Calculated properties

[RPBE//r²SCAN+rVV10] Ge(110), with one F on each top Ge atom, etch step (*Ge)(*GeF)GeF2 + H(g) → (*Ge)GeHF2 + *GeF• (H• breaking the Ge-Ge chain bond; once the site has reacted with 1 F2), 1.36 nm² cell (remark: not checked against measurements): ΔE from the separated reactants to the product = -1.20 eV, reaction energy from the separated reactants to the product, at the best site found = -1.31 eV
[PBEsol ΔSCF on r²SCAN+rVV10 geometries] NiAl(110) (clean surface), F atom (bonded to 2 Al of the surface) of reacted hexafluorobutadiene (split into 2 × F (on Al) and C4F4 (on Al and Ni)), adsorbed at an areal density of 1.08/nm² (remark: not checked against measurements; other products may be lower): E_B(F 1s) plus adsorbate-free surface work function, minus E_B of F bonded to C in gaseous C4F6 (F–C 1.35 Å) = -3.93 eV
[r²SCAN+rVV10//rev-vdW-DF2] reaction HfBr4* + Si* → HfBr3* + SiBr* on Si-terminated HfSi(210) (axes b < c < a) (remark: this method puts whole depositions too far uphill): ΔE_r (each adsorbed species calculated separately) = 0.49 eV
[transition-state theory on RPBE] Cu/Rh(111) (single Cu adatom, 0.25 ML O) (remark: not checked against measurements; the added element's arrangement is assumed; the prefactor is assumed, and may be tenfold off): single-path hopping rate in the most favorable direction at 25 °C = 620000 s⁻¹, single-path hopping rate in the most favorable direction at 100 °C = 2e+07 s⁻¹, single-path hopping rate in the most favorable direction at 250 °C = 1.1e+09 s⁻¹, single-path hopping rate in the most favorable direction at 400 °C = 1.1e+10 s⁻¹
[transition-state theory with Eckart tunneling on r²SCAN-D4//ωB97X-D3(BJ) (ωB97X-V for some structures)] gas-phase silylation Ni(tmeda)Cl2 + SiH2Cl2 → Ni(SiHCl2)(tmeda)Cl + HCl, tmeda: tetramethylethylenediamine (remark: not checked against measurements; needs a change of spin, so may be far slower): base-10 logarithm of the bimolecular rate constant in cm³ molecule⁻¹ s⁻¹ for the triplet path at 100 °C in the high-pressure limit = -30.1, base-10 logarithm of the bimolecular rate constant in cm³ molecule⁻¹ s⁻¹ for the triplet path at 200 °C in the high-pressure limit = -27.0, base-10 logarithm of the bimolecular rate constant in cm³ molecule⁻¹ s⁻¹ for the triplet path at 300 °C in the high-pressure limit = -24.9, base-10 logarithm of the bimolecular rate constant in cm³ molecule⁻¹ s⁻¹ for the triplet path at 400 °C in the high-pressure limit = -23.5
[DD-PBE0 on HSE06 geometries] AlN, Zn-vacancy pair (ZnAl–VAl), charge -1, spin 3/2, about Cs symmetry, nucleus: Al with 4 N at 1.87 to 1.89 Å, 3.75 Å from the atom with the most spin, mean of 2 alike (remark: the isotropic part lacks core polarization): isotropic component of the aluminum-27 hyperfine interaction = -8.78 MHz, axial part b of the aluminum-27 hyperfine interaction (A∥ = A_iso + 2b) = 0.36 MHz
[rev-vdW-DF2] clean h-La2O3(0001) surface, ordered monolayer of the amine C4H11N (R-NH2 → RNH2*, R = butyl), molecular coverage 3.74 nm⁻², 2 per periodic cell (remark: this kind of calculation missed its lab check): coating thickness t (highest atom of the surface before coating to highest atom of the monolayer, H ignored) = 4.5 angstrom
[RPBE//rev-vdW-DF2] CH3–F bond-breaking step CH3F* → CH3* + F* on Al-terminated D023-ZrAl3(110) (remark: not checked against measurements): ΔE_r (each adsorbed species calculated separately) = -2.34 eV
[r2SCAN] amorphous Ga-Zn oxide (Ga:Zn = 1:5), O atom (bonded to 4 Zn; 3.77 Å from the defect) at an O vacancy (charge 0; the missing O was bonded to 2 Ga and 1 Zn; nearest metals Ga at 1.6 Å, Ga at 1.8 Å, Zn at 2.5 Å, Zn at 3.0 Å and Zn at 3.4 Å) (remark: such values missed their lab check; a learned potential made the glass; the sign means little, as η is near 1): NQCC C_Q for ¹⁷O = -2.73 MHz, asymmetry parameter η of the electric field gradient tensor = 0.95
[r²SCAN+rVV10] uncovered GaAs (110) crystal face, etch step (*As)2(*AsH)GaF → the surface without it + GaF(g) (GaF leaving; once the site has reacted with 1 HF), in-plane cell area of 1.35 nm²: outward surface dipole change per cell from before to after the step, with any gas-phase product removed = 0.20 e Å
[ωB97M-V//r²SCAN+rVV10] fluorinated α-Al2O3 (0001) surface with an F coverage of 10.2 nm⁻², ligand transfer F* + AlCl(CH3)2 → CH3* + AlFCl(CH3), which hands CH3 to a top Al atom (originally bonded to 2 O and 2 F; already with 1 CH3 in place of as many F), cell area 1.37 nm² (remark: not checked against measurements; the ligand ends on another atom; the starting surface has a lower form): energy of reaction between the separated reactants and the separated products = -0.27 eV, desorption energy (E_des) of the gas-phase product = 0.12 eV
[r2SCAN] an O vacancy near the interface of amorphous HfO2 on amorphous Al2O3, 4.1 Å into the amorphous Al2O3 from interface 1, at a site bonded to 3 Al (remark: one site in one model; a nearby site is lower; a lower state of another sort isn't counted; not converged with the cell's size; a lower structure may be missing; the same calculation in HSE06 missed its lab check): effective U for charge state +1 = -0.38 eV